Calculated properties

## PdAuSnBi (space group P3m1), (11-20) surface, 8.6 Å film
HSE06 results
near-Fermi-level density of states (DOS, window half-width ≈ 0.2 eV): 0.402 states/eV per atom

## MgCdSSe(110) surface (space group P4/mmm, #123), 8.2 Å thick
PBEsol+D3(BJ) results
near-Fermi-level density of states (DOS, window half-width ≈ 0.2 eV): 0.053 states/eV per atom

## Pt3Ni7(110) surface (space group Pmm2, #25), 4.2 Å thick
PBEsol results
near-Fermi-level density of states (DOS, window half-width ≈ 0.2 eV): 1.845 states/eV per atom
spin polarisation near the Fermi level: -69.06 %
max. atomic spin moment ms: 0.849 Bohr magnetons

## Pt7Au2 (space group P-31m, #162)
TM results
near-Fermi-level density of states (DOS, window half-width ≈ 0.2 eV): 1.330 states/eV per atom

## FeCo7 (space group P-6m2), (11-20) surface, 4.9 Å film
PBEsol results
near-Fermi-level density of states (DOS, window half-width ≈ 0.2 eV): 1.227 states/eV per atom
spin polarisation near the Fermi level: -67.87 %
max. atomic spin moment ms: 2.916 Bohr magnetons

## Ti3Ru(110) surface (space group Fm-3m, #225), 11.0 Å thick
BEEF-vdW results
near-Fermi-level density of states (DOS, window half-width ≈ 0.2 eV): 1.499 states/eV per atom
spin polarisation near the Fermi level: -2.13 %
max. atomic spin moment ms: 0.994 Bohr magnetons

## WPt8 (space group I4/mmm), (001) surface, 5.8 Å film
r2SCAN+SOC results
near-Fermi-level density of states (DOS, window half-width ≈ 0.2 eV): 1.043 states/eV per atom

## Ca5Pd4Au(110) surface (space group P4/mmm, #123), 9.9 Å thick
HSE06 results
near-Fermi-level density of states (DOS, window half-width ≈ 0.2 eV): 0.312 states/eV per atom